Calculated properties

Within PBEsol, TiRuAl2 (F-43m, cubic) (+2.4% biaxial strain in the (001) plane) (remark: doubtful) is found to have a static dielectric constant of 62.7.
orthorhombic SiS2 (Ibam) (-1.5% uniaxial strain along [100]) was studied in LDA (remark: doubtful: it relaxed to a cell whose proportions differ from the given one's by over 8%), where its lowest optical phonon frequency at Γ (imaginary shown as negative) equals 85.14 1/cm.
Within PBEsol, VPd3 (Pm-3m, cubic) is found to have a lowest optical phonon frequency at Γ (imaginary shown as negative) of 142.3 1/cm.
Within PBEsol, YAl2CNO (R-3m, rhombohedral) (remark: doubtful: the gap is so narrow that the bands may be inverted) is found to have a hole effective mass mh* harmonically averaged over directions of 0.449 m0.
Zn2Ga2Sn (P-3m1) was studied in PBEsol, where its bulk modulus B equals 48 GPa.
CuPS3 (P42/mnm, tetragonal) (at 6 GPa) was studied in r²SCAN, where its static dielectric constant equals 9.2.
Within HSE06, La2NiTe (R-3m, rhombohedral) (on the lattice of La2PtTe) (remark: without LO-TO splitting) is found to have a highest-frequency Γ mode without LO–TO splitting of 134 1/cm.
defect chalcopyrite CdIn2Te4 was studied in HSE06, where its calculated bandgap equals 1.65 eV. Measurements on it find a band gap of 1.15 eV (293 K, indirect, unpolarized, optical absorption).